Calculated properties

Formula	Symmetry	System	Method	Remark	Result	measured
CoTeO	P4/nmm	-	GGA-PBEsol	-	formation energy from the elements -0.42 eV per atom	-
HfZrCr₄	P3̄m1	-	GGA-PBEsol	-	electronic DOS in a window of about ±0.4 eV centered on the Fermi energy 0.884 states/eV per atom	-
Ni₅CuGa₄	P4/mmm	(001) in-plane biaxial strain of -2.4%	LDA	-	electronic DOS in a window of about ±0.2 eV centered on the Fermi energy 0.468 states/eV per atom	-
ScRhPtSn	I-4m2	+4.5% biaxial strain in the (110) plane	PET-OMAD-S (machine-learned potential)	-	energy relative to the unstrained structure 56.03 meV atom⁻¹; ⟨σ∥⟩ (tension positive) 11.43 GPa	-
Ti₃CrTe₆	R3̄	-	r²SCAN	-	K0 43 GPa	-
RhNiPt₂Al₄	Imm2	[010] axis strained uniaxially by -1.6%	r²SCAN	-	volume per atom 13.5 Å^3/atom	-
AuInS₂	Pna2₁	-	r²SCAN	-	formation energy from the elements -0.46 eV per atom	-
cadmium metaniobate	C2/m	(001) in-plane biaxial strain of -3.6%	r²SCAN	-	maximum distance from Cd to its first-shell neighbors 2.339 Å; ε⊥ (normal to the (001) plane) 4.094 %	-
Ga3Al5As3Sb5	R3m	-	GGA-PBEsol	-	volume per atom 26.6 Å^3/atom	-
UPt₄B	P6/mmm	-	LDA	-	net magnetization 0.34 Bohr magnetons per atom	-
V3Nb2Al	P4/mmm	-	GGA-PBEsol	-	C33 279.2 GPa; C44 31.09 GPa; Poisson's ratio (Voigt–Reuss–Hill average) 0.366; longitudinal sound velocity vl (polycrystalline) 5.917 km s⁻¹; shear sound speed (polycrystalline) 2.720 km s⁻¹; Debye temperature from elastic constants 370.6 K	-
RbLi2CrO4	I-42m	spins alternating (101) planes	PBEsol+SOC	-	net magnetization 0.00 Bohr magnetons per atom	-
Sc3PtAu2	P4/mmm	-	HSE	-	volume per atom 18.9 Å^3/atom	-
Pd₄NiCoSn₂	Pmmm	-	HSE	-	electronic DOS in a window of about ±0.2 eV centered on the Fermi energy 0.262 states/eV per atom; spin polarization near the Fermi level -3.84 %; largest local magnetic moment (spin contribution) 1.924 μB	-
Mg₂Hg₂ZnSe₅	R3m	-	r²SCAN	-	volume per atom 26.9 Å^3/atom	-
Ag₂CuAu₉	C2/m	(100) in-plane biaxial strain of +1.5%	GGA-PBEsol	-	volume per atom 16.7 Å^3/atom	-
Sc4TiNi5	P4/mmm	-	SG4	-	calculated band gap Eg 0.00 eV	-
Mg3HgZnS5	R3m	+0.5% biaxial strain in the (11-20) plane	HSE	-	calculated band gap Eg 2.22 eV	-
K₄Pt₂Te₃Se	Cm	(100) in-plane biaxial strain of +1.6%	MACE-MPA-0 (machine-learned potential)	-	energy relative to the unstrained structure 2.944 meV atom⁻¹; ⟨σ∥⟩ (tension positive) 0.902 GPa	-
Hf₅TaVC₃	P3m1	-	r²SCAN+SOC	-	net magnetization 0.18 Bohr magnetons per atom	-
yttrium orthotantalate	P4̄m2	lattice parameters set to BiTaO₄ values	GGA-PBEsol	-	hole conductivity effective mass (directional harmonic mean) 1.671 m₀	-
niobium(IV) sulfide	P6̄m2	lattice parameters set to NbSe₂ values	r²SCAN+D3(BJ)	-	calculated band gap Eg 0.00 eV	unstrained NbS2 (2H, P63/mmc): band gap 0 eV (a metal, no gap)
Cu₃Ag₂In	C2	-	optPBE-vdW	-	electronic DOS in a window of about ±0.2 eV centered on the Fermi energy 0.301 states/eV per atom	-
MnPt2Al	Cmmm	+1% biaxial strain in the (010) plane	GGA-PBEsol	not the ground state	unit-cell edge length a 5.677 Å; lattice constant b 7.033 Å; lattice parameter c 2.871 Å; mass per unit volume 13.68 g/cm^3; mean nearest-neighbour distance 2.677 Å; minimum first-shell coordination distance d_min of Pt 2.677 Å	-
Mg₃Zn₃S₅Se	P1	[100] axis strained uniaxially by +2.4%	GGA-PBEsol	-	electron effective mass 0.20 m₀	-
Nb₈Rh	Fmmm	-	r²SCAN+SOC	-	electronic DOS in a window of about ±0.2 eV centered on the Fermi energy 0.883 states/eV per atom	-
Co5AgCu	I4mm	-	PET-OMat-S (machine-learned potential)	without LO-TO splitting	highest Γ-point phonon frequency 258 cm⁻¹	-
SrCaTe₄	P4/nbm	-	revTPSS	-	volume per atom 32.8 Å^3/atom	-
Nb₅Ni₂	I4/mmm	under 8 GPa pressure	GGA-PBEsol	-	calculated band gap Eg 0.00 eV	-
lanthanum iron oxide	Pm3̄m	-	r²SCAN	doubtful	wavenumber of the lowest-lying optical phonon at the Brillouin zone centre (negative if imaginary) 71.89 cm⁻¹	-
Li₂SrAsP	I4mm	-	PET-MAD-S 1.6 (machine-learned potential)	-	volume per atom 19.5 Å^3/atom	-
CoCu2O3	Cmmm	-	r²SCAN	not the ground state; doubtful: it includes the strain energy of another functional's geometry	formation energy from the elements -0.58 eV per atom	-